Calculations on RuOsTe4 [P2/m] (species: H2O, start: crystal) with r²SCAN yield an energy released on H<sub>2</sub>O uptake of 0.65 eV per molecule and a H<sub>2</sub>O uptake by weight in the first reaction step of 0.0 %.